crystal, space group, case, theory, integrated spin density summed over all Ga sites [electrons], integrated spin density summed over all N sites [electrons], integrated spin density summed over all Pt sites [electrons]
wurtzite GaN, P63mc, "Pt on Ga's site, charge 0, spin 3/2, about C3v symmetry", r2SCAN on HSE06 geometries, 0.11, 1.40, 1.49